| Compound | Space group | Case | experiment | Method | Remark | Result |
|---|---|---|---|---|---|---|
| alpha-SnO | #129 | Y_Sn center, site fraction 1/16 | - | HSE06+D3(BJ) | - | energy of substitution -3.59 eV |
| AlGa3P3As | #25 | - | - | HSE06 hybrid DFT | - | calculated maximum bandgap in the neighbourhood of the Fermi energy 2.139 eV; calculated HOMO-LUMO energy gap ΔE_HL 2.139 eV |
| L12 InPt3 | - | (1 1 1) face, 9.2 Å slab | - | PBEsol+SOC | - | N(E) within ~0.2 eV of E_F 0.905 states/eV per atom |
| PbSnSSe | P21/m | - | - | r2SCAN meta-GGA | - | unit-cell parameter a 7.415 Å; lattice parameter b 4.248 Å; c lattice constant 7.481 Å |
| In4Al4As3Sb5 | Cm | neutral Al vacancy (next to 2 As and 2 Sb), 32-atom cell, from the pure elements | - | DFT-LDA | - | defect formation enthalpy ΔH_f 2.76 eV |
| ZrHf2S4Te2 | #156 | - | - | SOGGA | - | N(E) within ~0.4 eV of E_F 0.242 states/eV per atom |
| InZn3Ag3 | #176 | neutral In_Zn center, 28 atoms per supercell | - | r2SCAN+D3(BJ)+SOC | - | N(E) within ~0.4 eV of E_F 0.221 states/eV per atom |
| Co3Se4O10Cl2 | #12 | Cu_Co center (site 2 of 2), site fraction 1/6 | - | CAM-B3LYP | - | calculated HOMO-LUMO energy gap ΔE_HL 6.196 eV; total magnetization of the cell 16 μ_B; largest single-site spin moment (m_max) 2.710 μ_B |
| Ru2HoSi2 | #139 | - | ordered moment = 9.25 μB (for Ho) | DFT (PBEsol) | - | largest single-site spin moment (m_max) 3.685 μ_B |
| BaMgO2 | P3121 | - | - | r2SCAN meta-GGA | - | bulk modulus K 86 GPa |
| InTi3 | #223 | neutral V_In center, 32 atoms per supercell | - | OFR2 | - | N(E) within ~0.4 eV of E_F 1.455 states/eV per atom |
| Sn7GeSi6 | R3m | In substituting for Sn (site 6 of 7), 1 in 21 | - | DFT (PBEsol) | doubtful: it relaxed to a cell whose proportions differ from the given one's by over 8% | N(E) within ~0.4 eV of E_F 0.181 states/eV per atom |
| AgNiS4 | #13 | neutral S_Ni center, 24 atoms per supercell | - | HISS | - | N(E) within ~0.4 eV of E_F 0.355 states/eV per atom |
| MoBa2O4 | #139 | neutral B_i center, 35 atoms per supercell | - | BLYP | - | N(E) within ~0.4 eV of E_F 0.375 states/eV per atom |
| AlAg3 | #12 | - | - | DFT-LDA | doubtful: it includes the strain energy of another functional's geometry | ΔH_f -0.09 eV atom⁻¹ |
| Ga4Ba3Si2 | #12 | neutral V_Ga center (next to 1 Ga and 2 Si), 27 atoms per supercell | - | r2SCAN meta-GGA | - | N(E) within ~0.4 eV of E_F 0.468 states/eV per atom |